orthorhombic TiRhCoAl in Pmmm, no. 47 | LAK (remark: doubtful: it includes the strain energy of another functional's geometry) | formation energy: -0.7 eV per atom
orthorhombic GeS in Pnma, no. 62 | LAK (remark: doubtful: it includes the strain energy of another functional's geometry) | formation energy: -0.2 eV per atom [experiment: formation enthalpy = -69 kJ/mol (298 K)]
monoclinic AlZrTaC3 in C2/m, no. 12 | SevenNet-0 (machine-learned potential) | formation energy: -0.4 eV per atom
tetragonal Cs2CdSnCl6 in P4/mmm, no. 123 | GGA-PBEsol | formation energy: -1.5 eV per atom